First-principles data

Task: estimate the rev-vdW-DF2 with spin-orbit coupling result for a stack of MoS2, WS2 and WS2 (bottom to top) in AbA BcB CaC stacking (stacking sequence read from the bottom up, capital letters denote anions, lattice-matched by strain) (remark: not checked against measurements).
Answer: zone-center VBM energy with the top-side vacuum level set to zero -5.491 eV, layer-projected weight of the valence band maximum (VBM) on layer 1 from the bottom 11 %, layer-projected weight of the valence band maximum (VBM) on layer 2 from the bottom 58 %, layer-projected weight of the valence band maximum (VBM) on layer 3 from the bottom 30 %, vacuum-aligned CBM at K (top-side vacuum reference) -4.523 eV and layer-projected weight of the conduction band minimum (CBM) on layer 1 from the bottom 100 %

Task: estimate the r2SCAN+rVV10 result for a 5-layer stack of MoS2 in AbA CaC BcB AbA BaB stacking (sites labeled bottom to top, uppercase for anions and lowercase for cations) (remark: not checked against measurements).
Answer: zone-center VBM energy with the top-side vacuum level set to zero -5.437 eV, layer-projected weight of the valence band maximum (VBM) on layer 1 from the bottom 16 %, layer-projected weight of the valence band maximum (VBM) on layer 2 from the bottom 44 %, layer-projected weight of the valence band maximum (VBM) on layer 3 from the bottom 30 %, layer-projected weight of the valence band maximum (VBM) on layer 4 from the bottom 9 % and layer-projected weight of the valence band maximum (VBM) on layer 5 from the bottom 1 %

Task: estimate the rev-vdW-DF2 with spin-orbit coupling result for a 3-layer stack of WSi2N4 in AbBcBbA BcCaCcB AbBcBbA stacking (sites labeled bottom to top, uppercase for anions and lowercase for cations) (remark: not checked against measurements).
Answer: zone-center VBM energy with the top-side vacuum level set to zero -5.350 eV, layer-projected weight of the valence band maximum (VBM) on layer 1 from the bottom 42 %, layer-projected weight of the valence band maximum (VBM) on layer 2 from the bottom 15 %, layer-projected weight of the valence band maximum (VBM) on layer 3 from the bottom 42 %, vacuum-aligned CBM at K (top-side vacuum reference) -3.459 eV and layer-projected weight of the conduction band minimum (CBM) on layer 1 from the bottom 0.00 %

Task: estimate the LDA result for bilayer MoSe2 capped with a single layer of WSe2 in an AbA CaC AbA arrangement (stacking sequence read from the bottom up, capital letters denote anions, lattice-matched by strain) (remark: not checked against measurements).
Answer: valence band maximum with respect to the top-surface vacuum level -5.205 eV and conduction-band minimum (CBM) measured from the upper-surface vacuum level -4.237 eV

Task: estimate the LDA result for a 3-layer stack of GaSe in AbbA BccB AbbA stacking (sites labeled bottom to top, uppercase for anions and lowercase for cations) (remark: not checked against measurements).
Answer: valence band maximum with respect to the top-surface vacuum level -5.405 eV and conduction-band minimum (CBM) measured from the upper-surface vacuum level -4.089 eV

Task: estimate the r2SCAN+rVV10 result for monolayer H-WTe2 on a polar monolayer of α-In2Se3 (2×2 on √3×√3 cells, rotated by 30°, the polar layer strained to fit, the polar layer's dipole away from H-WTe2, which lies on its sixfold side) (remark: not checked against measurements; rough, as the gap is nearly or fully closed).
Answer: valence band maximum relative to the vacuum above (at K in the supercell's folded zone) -4.885 eV, layer-projected weight of the valence band maximum (VBM) on layer 1 from the bottom 1 %, layer-projected weight of the valence band maximum (VBM) on layer 2 from the bottom 99 %, EC(supercell Γ) − E_vac(top) -5.036 eV, layer-projected weight of the conduction band minimum (CBM) on layer 1 from the bottom 76 % and layer-projected weight of the conduction band minimum (CBM) on layer 2 from the bottom 24 %

Task: estimate the optB86b-vdW result for a parallel bilayer of WS2 in AbA BcB stacking (at -4% biaxial strain, sites lettered from the bottom, anions in capitals) (remark: not checked against measurements).
Answer: valence band maximum with respect to the top-surface vacuum level -5.734 eV and conduction-band minimum (CBM) measured from the upper-surface vacuum level -4.220 eV

Task: estimate the rev-vdW-DF2 result for a 5-layer stack of BN in Ab Ca Ab Ca Ab stacking (sites lettered from the bottom, anions in capitals) (remark: not checked against measurements).
Answer: valence band maximum with respect to the top-surface vacuum level -5.945 eV and conduction-band minimum (CBM) measured from the upper-surface vacuum level -1.607 eV

Q: What does optB86b-vdW give for an antiparallel-stacked PtS2 bilayer in the AbC AcB configuration (εxx = εyy = -2%, atomic planes listed from the bottom, A/B/C for anions and a/b/c for cations) (remark: not checked against measurements)?
A: The valence band maximum with respect to the top-surface vacuum level is -5.953 eV and the conduction-band minimum (CBM) measured from the upper-surface vacuum level is -4.800 eV.

Q: What does rev-vdW-DF2 with spin-orbit coupling give for an antiparallel-stacked SnSe2 bilayer in the AbC AcB configuration (εxx = εyy = +4%, atomic planes listed from the bottom, A/B/C for anions and a/b/c for cations) (remark: not checked against measurements)?
A: The VBM relative to the vacuum level above (at 0.41 of the way from Γ to K) is -6.081 eV, the layer-projected weight of the valence band maximum (VBM) on layer 1 from the bottom is 51 %, the layer-projected weight of the valence band maximum (VBM) on layer 2 from the bottom is 49 %, the CBM energy at the M point referenced to the top-surface vacuum level is -5.647 eV, the layer-projected weight of the conduction band minimum (CBM) on layer 1 from the bottom is 31 % and the layer-projected weight of the conduction band minimum (CBM) on layer 2 from the bottom is 69 %.

Task: estimate the rev-vdW-DF2 result for a 5-layer stack of WSe2 in AbA BcB CbC BcB AbA stacking (sites labeled bottom to top, uppercase for anions and lowercase for cations) (remark: not checked against measurements).
Answer: valence band maximum with respect to the top-surface vacuum level -5.043 eV and conduction-band minimum (CBM) measured from the upper-surface vacuum level -4.003 eV

Task: estimate the rev-vdW-DF2 with spin-orbit coupling result for a bilayer of α-In2Se3-type In2S3 (fourfold side down) in AbBcA CbBaC stacking (sites labeled bottom to top, uppercase for anions and lowercase for cations) (remark: not checked against measurements; rough, as the gap is nearly or fully closed; a layer's own planes slip at some shifts, so it may keep its form only by symmetry).
Answer: VBM with respect to the top-side vacuum level (at 0.29 of the way from Γ to M) -7.187 eV, layer-projected weight of the valence band maximum (VBM) on layer 1 from the bottom 0.00 %, layer-projected weight of the valence band maximum (VBM) on layer 2 from the bottom 100 %, Γ-valley conduction band edge Ec relative to the vacuum level on the upper side -7.183 eV, layer-projected weight of the conduction band minimum (CBM) on layer 1 from the bottom 91 % and layer-projected weight of the conduction band minimum (CBM) on layer 2 from the bottom 9 %

Task: estimate the r2SCAN+rVV10 result for a stack of α-In2Se3-type Ga2Se3 (fourfold side up), α-In2Se3-type Ga2Se3 (fourfold side down) and α-In2Se3-type Ga2Se3 (fourfold side down) (bottom to top) in AcBbA BcCaB CaAbC stacking (sites lettered from the bottom, anions in capitals) (remark: not checked against measurements; rough, as the gap is nearly or fully closed).
Answer: VBM with respect to the top-side vacuum level (at 0.32 of the way from Γ to M) -6.369 eV, layer-projected weight of the valence band maximum (VBM) on layer 1 from the bottom 0.00 %, layer-projected weight of the valence band maximum (VBM) on layer 2 from the bottom 0.00 %, layer-projected weight of the valence band maximum (VBM) on layer 3 from the bottom 100 %, Γ-valley conduction band edge Ec relative to the vacuum level on the upper side -6.255 eV and layer-projected weight of the conduction band minimum (CBM) on layer 1 from the bottom 49 %

Task: estimate the LDA result for 2L MoSe2 (3R, AbA/BcB) (εxx = εyy = +4%, atomic planes listed from the bottom, A/B/C for anions and a/b/c for cations) (remark: not checked against measurements).
Answer: valence band maximum with respect to the top-surface vacuum level -5.095 eV and conduction-band minimum (CBM) measured from the upper-surface vacuum level -4.602 eV

Task: estimate the LDA result for a parallel bilayer of SnS2 on GaSe in AbbA CaB stacking (sites lettered from the bottom, anions in capitals, strained to a common lattice) (remark: not checked against measurements).
Answer: valence band maximum with respect to the top-surface vacuum level -6.000 eV and conduction-band minimum (CBM) measured from the upper-surface vacuum level -5.520 eV

Task: estimate the rev-vdW-DF2 with spin-orbit coupling result for a parallel bilayer of InSe in AbbA BccB stacking (at -4% biaxial strain, sites lettered from the bottom, anions in capitals) (remark: not checked against measurements).
Answer: VBM with respect to the top-side vacuum level (at 0.17 of the way from Γ to M) -5.993 eV, layer-projected weight of the valence band maximum (VBM) on layer 1 from the bottom 45 %, layer-projected weight of the valence band maximum (VBM) on layer 2 from the bottom 55 %, Γ-valley conduction band edge Ec relative to the vacuum level on the upper side -4.491 eV, layer-projected weight of the conduction band minimum (CBM) on layer 1 from the bottom 50 % and layer-projected weight of the conduction band minimum (CBM) on layer 2 from the bottom 50 %

Task: estimate the rev-vdW-DF2 result for a 4-layer stack of H-MoTe2 in AbA CaC AcA CaC stacking (sites labeled bottom to top, uppercase for anions and lowercase for cations) (remark: not checked against measurements).
Answer: valence band maximum with respect to the top-surface vacuum level -4.983 eV and conduction-band minimum (CBM) measured from the upper-surface vacuum level -4.172 eV

Q: What does r2SCAN+rVV10 give for monolayer GeS (SnS type) (relaxed from an initially polar configuration at a biaxial strain of -1%) (remark: not checked against measurements)?
A: The zone-center VBM energy with the top-side vacuum level set to zero is -5.297 eV and the Γ-valley conduction band edge Ec relative to the vacuum level on the upper side is -3.426 eV.

Q: What does HSE06 on r2SCAN+rVV10 geometries give for a stack of α-In2Se3 (fourfold side down), α-In2Se3 (fourfold side up) and α-In2Se3 (fourfold side down) (bottom to top) in AbBcA CbAaC BcCaB stacking (sites lettered from the bottom, anions in capitals) (remark: not checked against measurements)?
A: The VBM with respect to the top-side vacuum level (at 0.30 of the way from Γ to M) is -6.912 eV, the layer-projected weight of the valence band maximum (VBM) on layer 1 from the bottom is 46 %, the layer-projected weight of the valence band maximum (VBM) on layer 2 from the bottom is 54 %, the layer-projected weight of the valence band maximum (VBM) on layer 3 from the bottom is 0.00 %, the Γ-valley conduction band edge Ec relative to the vacuum level on the upper side is -5.711 eV and the layer-projected weight of the conduction band minimum (CBM) on layer 1 from the bottom is 14 %.

Q: What does optB86b-vdW give for a 3-layer stack of MoSi2N4 in AbBcBbA BcCaCcB CbBaBbC stacking (sites labeled bottom to top, uppercase for anions and lowercase for cations) (remark: not checked against measurements)?
A: The valence band maximum with respect to the top-surface vacuum level is -5.389 eV and the conduction-band minimum (CBM) measured from the upper-surface vacuum level is -3.791 eV.

Task: estimate the r2SCAN+rVV10 result for a bilayer of GaSe-type In2SSe (Se-In-In-S from the bottom) on InSe in AbbA CaaC stacking (stacking sequence read from the bottom up, capital letters denote anions, lattice-matched by strain) (remark: not checked against measurements).
Answer: VBM relative to the vacuum level above (at 0.19 of the way from Γ to K) -6.176 eV, layer-projected weight of the valence band maximum (VBM) on layer 1 from the bottom 49 %, layer-projected weight of the valence band maximum (VBM) on layer 2 from the bottom 51 %, Γ-valley conduction band edge Ec relative to the vacuum level on the upper side -4.599 eV, layer-projected weight of the conduction band minimum (CBM) on layer 1 from the bottom 35 % and layer-projected weight of the conduction band minimum (CBM) on layer 2 from the bottom 65 %

Q: What does r2SCAN+rVV10 give for a van der Waals heterostructure of monolayer ZrSe2 on polar monolayer In2S3 (α-In2Se3 structure) (1×1 overlayer on a 1×1 polar substrate strained to fit, tetrahedral side up, substrate P↑ (toward ZrSe2)) (remark: not checked against measurements)?
A: The VBM with respect to the top-side vacuum level (at 0.17 of the way from Γ to M) is -5.646 eV, the layer-projected weight of the valence band maximum (VBM) on layer 1 from the bottom is 100 %, the layer-projected weight of the valence band maximum (VBM) on layer 2 from the bottom is 0.00 %, the CBM energy at the M point referenced to the top-surface vacuum level is -5.180 eV, the layer-projected weight of the conduction band minimum (CBM) on layer 1 from the bottom is 1 % and the layer-projected weight of the conduction band minimum (CBM) on layer 2 from the bottom is 99 %.

Task: estimate the LDA result for a bilayer of H-WSTe (S-W-Te from the bottom) on MoSe2 in AbA BcB stacking (sites lettered from the bottom, anions in capitals, strained to a common lattice) (remark: not checked against measurements).
Answer: valence band maximum with respect to the top-surface vacuum level -3.818 eV and conduction-band minimum (CBM) measured from the upper-surface vacuum level -3.317 eV

Q: What does HSE06 on r2SCAN+rVV10 geometries give for monolayer GeSe (SnS type) (optimized after seeding polar displacements) (remark: not checked against measurements)?
A: The valence band maximum relative to the vacuum above (at 0.78 of the way from Γ to X) is -5.098 eV and the CBM energy at 0.76 of the distance from Γ to Y, referenced to the top-surface vacuum level is -3.220 eV.